crystal, space group, system, theory, result
Sc3In2GaN6, P-3m1, -, GW (G0W0 from PBE), calculated maximum bandgap in the neighbourhood of the Fermi energy 1.402 eV; calculated E_LUMO − E_HOMO 1.402 eV
Hf2TaRu, P4/mmm, "(110) surface, 9.1 Å film", GGA-PBEsol, surface energy per unit area 2.2 J/m²